DFT results

TaSe2S (Cmcm) / r2SCAN+rVV10 / V/N: 20.8 Å3/atom